Simulation summary

Formula; System; Method; Remark; Relative energy (polar phase set to zero) [meV per 4-atom cell]
monolayer of SnS-type SnGeTe2 whose upper sublayer holds Ge and Te and whose lower sublayer holds Sn and Te; undistorted form, cell fixed to the polar phase; DFT-LDA; not checked against measurements; 23.40
Janus monolayer Sn2SeTe of SnS type with Sn–Se in the top sublayer and Sn–Te in the bottom sublayer; polar shift rotated to zigzag, polar-phase lattice parameters; DFT (PBEsol); not checked against measurements; 7.01
Janus monolayer Sn2STe of SnS type with Sn–S in the top sublayer and Sn–Te in the bottom sublayer; in a form that is relaxed from a start with the two planes slid opposite ways, and the metals close together between the chalcogens, on the polar form's lattice; DFT-LDA; "not checked against measurements; the gap closes away from the polar form, so it's sensitive to the k-mesh"; 100.94
an SnS-type monolayer of SnSiSeTe (Si and Se above, Sn and Te below); in a form with no polar shift, on the polar form's lattice; r2SCAN+rVV10; "not checked against measurements; the gap closes away from the polar form, so it's sensitive to the k-mesh"; 876.47
an SnS-type monolayer of PbGeS2 (Ge and S above, Pb and S below); in a form that is relaxed from a start with the two planes slid opposite ways, and the metals close together between the chalcogens, on the polar form's lattice; r2SCAN+rVV10; not checked against measurements; 355.21
monolayer PbSnSSe adopting the SnS structure, with Sn and Se located above Pb and S; undistorted form, cell fixed to the polar phase; DFT (PBEsol); "not checked against measurements; it has no polar well"; 0.01
monolayer GeS in the SnS structure; in a form that is relaxed from a start with the two planes slid opposite ways, and the metals close together between the chalcogens, on the polar form's lattice; r2SCAN meta-GGA; not checked against measurements; 75.28
monolayer SnGeSeTe adopting the SnS structure, with Ge and Se located above Sn and Te; undistorted form, cell fixed to the polar phase; r2SCAN+rVV10; "not checked against measurements; the gap closes away from the polar form, so it's sensitive to the k-mesh"; 441.70
Janus monolayer Ge2STe of SnS type with Ge–S in the top sublayer and Ge–Te in the bottom sublayer; in a form that is relaxed from a start with the two planes slid opposite ways, and the metals close together between the chalcogens, on the polar form's lattice; r2SCAN meta-GGA; "not checked against measurements; the gap closes away from the polar form, so it's sensitive to the k-mesh"; -98.04
one-monolayer-thick SnS nanosheet adopting the SnS structure type; at +2% biaxial strain, in a form that is relaxed from a start with the two planes slid opposite ways, and the metals close together between the chalcogens, on the polar form's lattice; DFT (PBEsol); not checked against measurements; 393.89
monolayer SnSiSSe adopting the SnS structure, with Si and Se located above Sn and S; polar shift rotated to zigzag, polar-phase lattice parameters; DFT-LDA; not checked against measurements; 46.61
Janus monolayer Sn2SSe of SnS type with Sn–S in the top sublayer and Sn–Se in the bottom sublayer; polar shift rotated to zigzag, polar-phase lattice parameters; r2SCAN meta-GGA; not checked against measurements; 206.27
monolayer SiSe in the SnS structure; energy minimum from a 2 × 2 cell search, on the polar lattice, sym. P1; r2SCAN+rVV10; "not checked against measurements; the gap closes away from the polar form, so it's sensitive to the k-mesh; the gap closes, so it's sensitive to the k-mesh; only roughly relaxed, and may have returned to the polar or another known form"; -729.00
monolayer SnSe in the SnS structure; at -2% biaxial strain, in a form that is relaxed from a start with the two planes slid opposite ways, and the metals close together between the chalcogens, on the polar form's lattice; DFT (PBEsol); "not checked against measurements; the gap closes, so it's sensitive to the k-mesh; it has no polar well"; 307.39